Task: estimate the LAK on r2SCAN geometries result for a Ga atom (bonded to 4 O; 3.17 Å from the defect) at an O vacancy (charge +2; the missing O was bonded to 3 In and 1 Ga; nearest metals In at 2.4 Å, In at 2.5 Å, Ga at 2.7 Å, In at 2.7 Å and Ga at 3.2 Å) in amorphous indium-gallium oxide (1:1 In:Ga) (remark: such values missed their lab check; a learned potential made the glass; the structure isn't a minimum in HSE06).
Answer: ⁷¹Ga quadrupole coupling C_Q (eQV_zz/h) 10.3 MHz

Q: What does LAK on r2SCAN geometries give for a Ga atom (bonded to 5 O; 3.23 Å from the defect) at an O vacancy (charge +2; the missing O was bonded to 1 In, 1 Ga and 1 Zn; nearest metals Ga at 2.4 Å, Zn at 2.6 Å, In at 2.6 Å, Ga at 2.8 Å and Ga at 2.9 Å) in amorphous mixed oxide of indium, gallium and zinc in the atomic proportions 1:4:1 (remark: such values missed their lab check; a learned potential made the glass)?
A: The ⁷¹Ga quadrupole coupling C_Q (eQV_zz/h) is 12.5 MHz.

Task: estimate the LAK on r2SCAN geometries result for a Ga atom (bonded to 4 O; 3.05 Å from the defect) at an O vacancy holding two H (charge 0; as two H on metals; the missing O was bonded to 2 Ga; nearest metals Ga at 1.7 Å, Ga at 1.9 Å, Ga at 2.6 Å, In at 3.4 Å and In at 3.5 Å) in amorphous In-Ga oxide (In:Ga = 1:2) (remark: such values missed their lab check; a learned potential made the glass; includes a lasting rearrangement of the glass).
Answer: ⁷¹Ga quadrupole coupling C_Q (eQV_zz/h) 11.3 MHz

Task: estimate the HSE06 on r2SCAN geometries result for a Ga atom (bonded to 5 O; 2.99 Å from the defect) at an O vacancy with two H 4.2 and 7.2 Å away (charge +2; as one H on metal and a hydroxyl; the missing O was bonded to 3 Ga; the metals nearest to the vacant site are Ga at 1.9 Å, Ga at 2.2 Å, Ga at 2.3 Å, Ga at 3.0 Å and Ga at 3.0 Å) in amorphous indium-gallium oxide (1:5 In:Ga) (remark: such values missed their lab check; a learned potential made the glass).
Answer: ⁷¹Ga quadrupole coupling C_Q (eQV_zz/h) -8.0 MHz

Task: estimate the r2SCAN result for a Ga atom (neighbours O at 1.85, 1.92, 1.93, 1.93 and 2.07 Å; nearest metal Ga at 2.88 Å; 2.37 Å from the defect) at interstitial H (charge +1; as a hydroxyl; nearest metals Zn at 2.4 Å, Ga at 2.4 Å, Ga at 2.5 Å, Zn at 2.6 Å and Ga at 2.7 Å) in amorphous gallium-zinc oxide (2:1 Ga:Zn) (remark: such values missed their lab check; a learned potential made the glass).
Answer: ⁷¹Ga quadrupole coupling C_Q (eQV_zz/h) -10.3 MHz and asymmetry parameter of the nuclear quadrupole interaction 0.82

Task: estimate the r2SCAN result for a Ga atom (bonded to 4 O; 2.77 Å from the defect) at interstitial H (charge +1; as a hydroxyl; nearest metals Ga at 2.4 Å, Ga at 2.8 Å, Ga at 2.8 Å, Zn at 2.8 Å and Ga at 2.9 Å) in amorphous mixed oxide of indium, gallium and zinc in the atomic proportions 1:2:1 (remark: such values missed their lab check; a learned potential made the glass; includes a lasting rearrangement of the glass).
Answer: ⁷¹Ga quadrupole coupling C_Q (eQV_zz/h) -6.4 MHz and asymmetry parameter of the nuclear quadrupole interaction 0.74

Q: What does HSE06 on r2SCAN geometries give for a Ga atom (bonded to 5 O; 3.93 Å from the defect) at an O vacancy (charge +2; the missing O was bonded to 2 Ga and 1 Zn; nearest metals Ga at 2.0 Å, Ga at 2.1 Å, Zn at 2.5 Å, Ga at 3.6 Å and Zn at 3.7 Å) in amorphous gallium-zinc oxide (5:1 Ga:Zn) (remark: such values missed their lab check; a learned potential made the glass)?
A: The ⁷¹Ga quadrupole coupling C_Q (eQV_zz/h) is 14.2 MHz.

Q: What does r2SCAN give for a Ga atom (bonded to 4 O; 2.40 Å from the defect) at interstitial H (charge -1; as a hydroxyl; nearest metals Ga at 2.4 Å, Ga at 2.4 Å, Ga at 2.9 Å, Ga at 3.3 Å and Ga at 3.4 Å) in Ga2O3 with an amorphous structure (remark: such values missed their lab check; a learned potential made the glass; metals trap two of the electrons; includes a lasting rearrangement of the glass)?
A: The ⁷¹Ga quadrupole coupling C_Q (eQV_zz/h) is 21.2 MHz and the asymmetry parameter of the nuclear quadrupole interaction is 0.59.